Compound; System; Method; Remark; Interatomic distance between bonded Cl and Ga atoms [angstrom]; Interatomic distance of the Cl-Si bond (adsorbate to substrate) [angstrom]; Δz above the uppermost heavy atom of the adsorbate-free surface [angstrom]
pristine NiSi(010) in the Pnma setting with b as the smallest lattice parameter; Cl atom (bonded to Ga, and to Si of the surface) of intact adsorbed GaCl3, coverage = 0.89/nm2; r2SCAN+rVV10; "the thin slab distorts; the surface is metastable, as it has a lower form; partly dissociated, with a bond stretched by over 18%; at best metastable, as a reacted form is lower"; 2.49; 2.21; 2.0